Crystal & Symmetry & Case & Theory & Remark & Result & measured \\
\hline
GaAl3PAs3 & R3m & (11-20) surface, 10.0 Å film & r2SCAN & - & valence band maximum below the vacuum level 5.60 eV & - \\
Ta6NiZn & Pm-3 & Cd substituting for Zn, 1 in 4 & optB88-vdW & doubtful: it includes the strain energy of another functional's geometry & ΔE$_{sub}$ 1.02 eV & - \\
Sc3AlN & Pm-3m & neutral Al-on-N antisite, 40-atom cell, from the pure elements & PBE & doubtful: it includes the strain energy of another functional's geometry & formation energy 10.27 eV & - \\
GeSiO4 & C2 & - & PBE & doubtful & mean distance to the closest neighbouring atom 1.695 Å; mean nearest-neighbour (NN) distance of germanium for a coordination number of 4 1.778 Å & - \\
wurtzite BN & - & (10-10) facet, 4.4 Å thick film & PBE & - & E$_{vac}$ − E$_{CBM}$ 1.11 eV & BN (cubic, F-43m): electron affinity = -0.3 eV \\
B$_{4}$Ta$_{3}$V$_{3}$ & No. 10 & - & r2SCAN & - & density of electronic states g(E) within roughly 0.4 eV on either side of the Fermi level 0.335 states/eV per atom & - \\
C$_{2}$Fe$_{5}$Ni & No. 5 & - & PBEsol & - & volume per atom 9.6 Å³ per atom & - \\
NaLiNb2O6 & R3 & - & PBEsol & - & lattice parameter a 5.335 Å; cell parameter along the c axis 13.80 Å & - \\
NaMgF3 & Pnma & - & PBEsol+D3(BJ) & - & calculated minimum direct energy gap 7.070 eV & - \\
TiSnSe4 & C2/m & - & r2SCAN+rVV10 & - & density of electronic states g(E) within roughly 0.2 eV on either side of the Fermi level 0.279 states/eV per atom & - \\
CaF$_{2}$ & - & (111) surface slab, ca. 13 Å thick, outermost fluorine exchanged for chlorine & HSE06@PBE & - & valence band maximum below the vacuum level 9.60 eV & - \\
HfNb$_{2}$O$_{8}$V & No. 10 & - & LDA & - & magnetic moment per atom 0.21 μB/atom & - \\
GeS$_{4}$Se$_{4}$Sn$_{3}$ & No. 156 & atomically thin sheet, 1L & PBE+D3(BJ) & - & mean distance to the closest neighbouring atom 2.561 Å; thickness between the outermost atoms 3.107 Å; lattice parameter a 7.377 Å & - \\
corundum-type O$_{3}$Rh$_{2}$ & - & (0001) facet, 9.3 Å thick film & WC & doubtful: it includes the strain energy of another functional's geometry & γ$_{surf}$ 1.42 J/m² & - \\
ordered Sn$_{0.25}$Si$_{0.75}$ & No. 8 & - & MACE-MPA-0 (machine-learned potential) & - & volume per atom 24.0 Å³ per atom & - \\
LaNaO$_{6}$Ti$_{2}$ & No. 121 & (100) facet, 8.2 Å thick film & PBE & - & γ$_{surf}$ 0.87 J/m² & - \\
GaInSSe & No. 187 & - & rVV10 & - & isotropic shear modulus μ (Hill approximation) 15.99 GPa; Hill Young's modulus E$_{H}$ 40.92 GPa; c$_{11}$ 77.40 GPa; c$_{12}$ 24.10 GPa & - \\
awaruite (FeNi$_{3}$) & - & (111) facet, 8.1 Å thick film & CHGNet 0.3.0 (machine-learned potential) & - & γ$_{surf}$ 1.30 J/m² & - \\
IIn & No. 63 & (010) facet, 18.7 Å thick film & MACE-MPA-0 (machine-learned potential) & - & γ$_{surf}$ 0.03 J/m² & - \\
MgHg2Te3 & I-4m2 & (100) surface, 4.6 Å film & HSE06@PBE & - & calculated energy band gap 2.17 eV & - \\
C$_{3}$NTi$_{4}$ & No. 221 & - & PBEsol & - & polycrystalline longitudinal sound velocity 10.38 km s⁻¹; polycrystalline shear wave velocity 6.351 km s⁻¹; θ$_{D}$^el 978.1 K & - \\
WC-type MoN & P-6m2 & (11-20) surface, 8.5 Å film & r2SCAN & - & work function 4.34 eV & MoN (phase not stated): work function = 5.33 eV (capacitor top electrode material) \\
SiTi & No. 225 & (110) facet, 7.1 Å thick film & PET-OMAD-S (machine-learned potential) & - & γ$_{surf}$ 2.08 J/m² & - \\
BaSrTiNbO6 & F-43m & - & MACE-MPA-0 (machine-learned potential) & - & volume per atom 13.4 Å³ per atom & - \\